Simulation summary

Within DFT (LDA), WZrSi4 (C2/m, No. 12) (lattice parameters set to NbWSi4 values) is found to have a DOS near EF (about ±0.2 eV) of 0.312 states/eV per atom.
Within DFT-PBEsol, Zn2SSe (P-4m2, No. 115) ((100) biaxial strain, ε∥ = +3%, ε⊥ = 0) is found to have an E(ε) − E(0) of 17.51 meV atom⁻¹ and a ⟨σ∥⟩ (tension positive) of 4.429 GPa.